Computed values

Within r2SCAN meta-GGA, the (10-10) surface of Sc3Rh2PdGa3 [P-62m] (6.2 Å film) is found to have a nearest-neighbor distance averaged over all atoms of 2.578 Å, a geometric slab thickness excluding atomic radii of 4.598 Å and a shortest interatomic distance of 2.515 Å.

cubic InIr4Se8 (001) [F-43m] (t_film = 15.9 Å) was studied in r2SCAN meta-GGA, where its nearest-neighbor distance averaged over all atoms equals 2.475 Å, its geometric slab thickness excluding atomic radii equals 13.77 Å and its shortest interatomic distance equals 2.369 Å.

The (010) surface of ScGaAl [Pnma] (8.1 Å film) was studied in r2SCAN meta-GGA, where its nearest-neighbor distance averaged over all atoms equals 2.635 Å, its geometric slab thickness excluding atomic radii equals 6.376 Å and its shortest interatomic distance equals 2.495 Å.

A 2D sheet of orthorhombic GeScSe3 [Cmc21] (1 layer thick) was studied in r²SCAN+rVV10, where its nearest-neighbor distance averaged over all atoms equals 2.559 Å, its vertical distance between the top and bottom atoms equals 6.383 Å, its a-axis lattice constant equals 3.763 Å and its lattice constant b equals 6.715 Å.

The (100) surface of Ti3B4 [Immm] (6.0 Å film) was studied in r2SCAN meta-GGA, where its nearest-neighbor distance averaged over all atoms equals 1.976 Å, its geometric slab thickness excluding atomic radii equals 4.702 Å and its shortest interatomic distance equals 1.707 Å.

Within r2SCAN meta-GGA, the (10-10) surface of MgLaZn [P-62m] (19.1 Å film) is found to have a nearest-neighbor distance averaged over all atoms of 2.947 Å, a geometric slab thickness excluding atomic radii of 18.02 Å and a shortest interatomic distance of 2.792 Å.

tetragonal Ca4Mg (110) [P-421c] (t_film = 5.0 Å) was studied in r2SCAN meta-GGA, where its nearest-neighbor distance averaged over all atoms equals 3.554 Å, its geometric slab thickness excluding atomic radii equals 3.031 Å and its shortest interatomic distance equals 3.537 Å.

tetragonal Ag2KSbSe4 (100) [I-42m] (t_film = 7.0 Å) was studied in HSE06 hybrid DFT (remark: doubtful: the cells may differ in a second way, such as a distortion that only some of them made, so their differences needn't come from the stated change), where its nearest-neighbor distance averaged over all atoms equals 2.630 Å.

tetragonal AgBaCuSb2 (100) [P4/nmm] (t_film = 9.4 Å) was studied in r2SCAN meta-GGA, where its nearest-neighbor distance averaged over all atoms equals 2.837 Å, its geometric slab thickness excluding atomic radii equals 7.468 Å and its shortest interatomic distance equals 2.608 Å.

Within HSE06 hybrid DFT, the (100) surface of ZrSnO4 [I-4m2] (9.9 Å film) is found to have a nearest-neighbor distance averaged over all atoms of 2.008 Å, a geometric slab thickness excluding atomic radii of 8.499 Å and a shortest interatomic distance of 1.915 Å.

tetragonal Fe4RhZr5 (101) [P4/mmm] (t_film = 6.2 Å) was studied in DFT (PBEsol), where its nearest-neighbor distance averaged over all atoms equals 2.579 Å, its geometric slab thickness excluding atomic radii equals 5.134 Å and its shortest interatomic distance equals 2.452 Å.

rhombohedral BrSbSr2 (11-20) [R-3m] (t_film = 4.7 Å) was studied in HSE06 hybrid DFT, where its nearest-neighbor distance averaged over all atoms equals 3.066 Å, its geometric slab thickness excluding atomic radii equals 2.764 Å and its shortest interatomic distance equals 3.032 Å.

Within HSE06 hybrid DFT, the (010) surface of Cd4ZnSeTe4 [Cm] (4.5 Å film) is found to have a nearest-neighbor distance averaged over all atoms of 2.626 Å, a geometric slab thickness excluding atomic radii of 3.128 Å and a shortest interatomic distance of 2.417 Å.

hexagonal Ge2PdY3Zn3 (10-10) [P-62m] (t_film = 11.8 Å) was studied in r2SCAN meta-GGA, where its nearest-neighbor distance averaged over all atoms equals 2.715 Å, its geometric slab thickness excluding atomic radii equals 10.76 Å and its shortest interatomic distance equals 2.623 Å.

Within DFT (PBEsol), hexagonal AlAu5 (10-10) [P-62m] (t_film = 8.6 Å) is found to have a nearest-neighbor distance averaged over all atoms of 2.687 Å, a geometric slab thickness excluding atomic radii of 7.003 Å and a shortest interatomic distance of 2.602 Å.

Within HSE06 hybrid DFT, the (11-20) surface of CdCN2 [R-3m] (12.3 Å film) is found to have a nearest-neighbor distance averaged over all atoms of 1.493 Å, a geometric slab thickness excluding atomic radii of 10.68 Å and a shortest interatomic distance of 1.220 Å.